First-principles data

1. MoO(PhEt) adsorbed on Mo(111), PhEt: ethylbenzene: rev-vdW-DF2 net QTAIM charge on the adsorbate -1.31 e, adsorption-induced work function shift Δφ for a surface area of 1.55 nm² per adsorbate -0.35 eV, highest harmonic wavenumber of the adsorbate 3099 cm-1
2. gas-phase dissociation Sn(allyl)Me3 → SnMe3 + allyl: PBE0-D3(BJ)//ωB97X-D3(BJ) (remark: not checked against measurements) BDE at 0 K 2.22 eV
3. Ge-substituted Hf0.5Zr0.5O2 (monoclinic, P21/c) with a Ge cation fraction of 3.12%, zero external stress, random alloy modelled by one Zr16Hf15GeO64 SQS: r2SCAN+rVV10 effective number of nearest neighbors of O 3.4, average bond length lav of O 2.124 Å
4. clean tungsten (110) surface, reaction PC4H11O3* → PC4H10O2* + HO* at a full inhibitor layer of butylphosphonic acid (bound by BuPO3H2 → PC4H10O3* + ½ H2; 5.4 per nm²), surface cell area 1.48 nm²: transition-state theory on rev-vdW-DF2//r2SCAN+rVV10 (remark: r2SCAN+rVV10 missed its lab check on layers' densities and losses; an unconfirmed saddle; faster ways of decomposing weren't searched; other bonds change too; the initial surface has a lower form; the product can fall back, so it assumes a further step that takes 1 s; the products may lie far above their lowest places; with estimated vibrations) log10 of the net rate per site in s⁻¹ at 150 °C, ignoring competing reactions 1.4, log10 of the net rate per site in s⁻¹ at 250 °C, ignoring competing reactions 1.2, log10 of the net rate per site in s⁻¹ at 350 °C, ignoring competing reactions 1.1, log10 of the net rate per site in s⁻¹ at 450 °C, ignoring competing reactions 1.0
5. Cu(111) slab, initially bare, with Br surface coverage of 1.5 atoms per square nanometre, removal of one surface atom as CuBr(g), 0.66 nm² supercell: RPBE//r2SCAN+rVV10 (remark: not checked against measurements; an upper bound) lowest removal energy found among the sites, with any ligands supplied by the surface 3.00 eV
6. a-GaZnO (Ga:Zn = 1:2), O atom (bonded to 1 Ga and 3 Zn; 3.26 Å from the defect) at interstitial H (charge +1; as a hydroxyl; nearest metals Zn at 2.5 Å, Zn at 2.7 Å, Zn at 2.8 Å, Ga at 2.8 Å and Ga at 3.1 Å): DFT (r2SCAN) (remark: not checked against measurements; a learned potential made the glass; includes a lasting rearrangement of the glass; without the cell's charged background, about 0.2 eV higher per unit of positive charge; with the core hole its sign may differ) ΔEB(O 1s, initial state) with respect to the pristine-film O average 0.01 eV, initial-state contribution to the O 1s binding energy shift, referenced to the same atom with no defect present 0.02 eV
7. short-circuited TaN(111)/Pca2_1-ZrO2(001)/TaN(111) heterostructure with each electrode terminated by its Ta plane, 8 cation planes thick, rock-salt TaN strained to fit the film, abrupt single-domain model, polarization counted from cubic fluorite, at the interface that the polarization points away from: r2SCAN+rVV10 (remark: not checked against measurements; an electrode reconstructed) interfacial O–Ta contact density (O in the film, Ta in the electrode) 22.5 per nm², minimum distance between O in the film and Ta in the electrode 2.12 Å, mean contact distance d(O_film–Ta_electrode) 2.18 Å, interfacial Zr–Ta contact density (Zr in the film, Ta in the electrode) 26.3 per nm², minimum distance between Zr in the film and Ta in the electrode 2.95 Å, mean contact distance d(Zr_film–Ta_electrode) 3.51 Å
8. low-cristobalite SiO2(101) (single-silanol coverage: 4.9 nm⁻²), band of the antisymmetric Si-O stretch of O bonded to two Si (one mode per cell) at the reacting site after the step O-H* + SiH2I2 → O-SiH2I* + HI, 1.6 nm² surface cell: r2SCAN+rVV10 (remark: not checked against measurements; the product may have lower forms) per-cell infrared absorption intensity for light polarized normal to the surface 300 km/mol
9. Ni(111) slab, initially bare, with S surface coverage of 19.2 atoms per square nanometre, 0.62 nm² supercell: RPBE//r2SCAN+rVV10 (remark: a rebuilt layer, which a real surface needn't reach; its electronic state is in doubt; r2SCAN+rVV10 missed its lab check on level shifts) surface work function 5.24 eV, work function change relative to the unmodified surface 0.32 eV
10. Ti2Rh6B [Fm-3m], geometry optimized at the r²SCAN level: r2SCAN + Boltzmann transport with a constant mean free path (remark: not checked against measurements) orbital MR (B ⊥ I, Bλ = 100 T nm, three-axis average) 0.82 %, orbital MR (B ⊥ I, Bλ = 1000 T nm, three-axis average) 34 %, longitudinal orbital MR ratio [ρ(B) − ρ(0)]/ρ(0) at Bℓ = 100 T nm, three-axis mean 0.23 %, longitudinal orbital MR ratio [ρ(B) − ρ(0)]/ρ(0) at Bℓ = 1000 T nm, three-axis mean 5.3 %
11. tetragonal (P42/nmc) Hf0.5Zr0.5O2 with Ca on 3.12% of the cation sites, compensating vacancies on 1.56% of the O sites and uncompensated vacancies on 3.12% of the O sites, stress-free, one quasi-random Zr16Hf15CaO61 cell: DFT (LDA) (remark: not checked against measurements) minimum pseudocubic lattice parameter 5.022 Å, intermediate-length cell edge in the pseudocubic setting 5.029 Å, longest pseudocubic lattice parameter 5.088 Å
12. gaseous CH2(SiCl3)2, name: bis(trichlorosilyl)methane: PBE0-D3(BJ)//ωB97X-D3(BJ) (remark: this method's mean absolute error is over its lab check's limit) electron affinity (adiabatic) 0.77 eV
13. amorphous InGaZnO4 of low density (4.75 g/cm³), O atom (bonded to 1 In, 1 Ga and 1 Zn; 3.42 Å from the defect) at an O vacancy (charge +2; the missing O was bonded to 1 Ga and 2 Zn; nearest metals Ga at 2.5 Å, Zn at 2.8 Å, Zn at 2.9 Å, In at 3.0 Å and Ga at 3.7 Å): HSE06 on r2SCAN geometries (remark: such values missed their lab check; a learned potential made the glass) ¹⁷O quadrupole coupling constant (C_Q) 5.13 MHz
14. polar orthorhombic Hf0.5Zr0.5O2 doped with 6.25% La (cation-site basis) with both compensating (1.56%) and uncompensated (3.12%) vacancies on the O sites, zero external stress, random alloy modelled by one Hf15Zr15La2O61 SQS: r2SCAN+rVV10 (remark: not checked against measurements) lattice constant a 5.275 Å, unit-cell parameter b 5.060 Å, cell length c 5.091 Å
15. HCOO* → CO2* + H* on Ru(0001): rev-vdW-DF2 (remark: not checked against measurements) surface reaction energy ΔE, each adsorbate in its own cell 0.19 eV
16. adsorbed Ta(NH3)I4 species on the N-terminated (10-11) facet of ε-phase TaN: r2SCAN+rVV10//rev-vdW-DF2 (remark: the same calculation in rev-vdW-DF2 missed its lab check; some starts fell apart, so it may be short-lived) formation energy referenced to solid Ta and gas-phase HI, NH3 and H2 -9.39 eV
17. Cl⁻ formation from gaseous PCl3 by electron-induced ion-pair dissociation, leaving PCl2⁺: PBE0-D3(BJ)//ωB97X-D3(BJ) (remark: not checked against measurements) thermodynamic energy threshold E_thr at 0 K 8.42 eV
18. Cu_6 cluster supported on a MoSe2 monolayer, prior to any reaction with the substrate: DFT-PBEsol (remark: the same calculation in r2SCAN+rVV10 missed its lab check) energy of the heaped or upright form less the flat-lying form -0.27 eV
19. SiH3(NMe2) adsorbed on Si(110), with one H on each top Si atom, coverage 0.80 per nm², intact: HSE06-D3//r2SCAN+rVV10 (remark: not checked against measurements) adsorption energy (negative if bound) -0.43 eV
20. O dangling bond (backed by one Si) near the interface of SiO2 on Si(111), z = 4.2 Å into amorphous SiO2, with z = 0 at interface 1: DFT (r2SCAN) (remark: one site in one model; shallow levels aren't counted; the defect moves or rebonds away from this site; a metastable neutral radical may be missing) single stable charge state over the full range of EF in the Si gap 1 e
21. reaction SiCl* → Cl* + Si* on Si/Ti-terminated Ti5Si3(0001): rev-vdW-DF2 (remark: the program warned about an electronic state; the barrier may be too low, as DFT didn't follow the whole path) Si-Cl bond length in the transition state (breaking bond) 2.59 Å, imaginary frequency of the transition state (magnitude, rigid slab) 56 cm-1, ZPE correction to Ea,fwd -0.01 eV
22. gas-phase dissociative electron attachment e⁻ + WO2(NMe2) → WO(NMe2)⁻ + O: CCSD(T)//ωB97X-D3(BJ) (remark: not checked against measurements; a ground state's spin is unsure) thermodynamic energy threshold E_thr at 0 K 6.36 eV
23. beta-silicon nitride [P63/m], P_N defect, charge -1, spin 1/2, on the N site with 3 Si at a mean 1.74 Å, about C1 symmetry, nucleus: Si with 4 N at 1.70 to 1.74 Å, 3.19 Å from the atom with the most spin: hybrid DFT (HSE06) (remark: this charge is never the stable one) Voronoi spin population of the atom 0.034 electrons, local s-channel spin population (PAW-sphere projection) 0.013 electrons, p-projected spin magnetization within the atom's PAW sphere 0.019 electrons, d-projected spin magnetization within the atom's PAW sphere 0.002 electrons
24. stepped Rh(211) with one Rh atom at a depth of 4.5 Å replaced by Ag: BEEF-vdW on rescaled rev-vdW-DF2 geometries (remark: the same calculation in rev-vdW-DF2 missed its lab check on pure metals) E_sub (Ag replacing Rh, solid Ag and Rh as references) 1.15 eV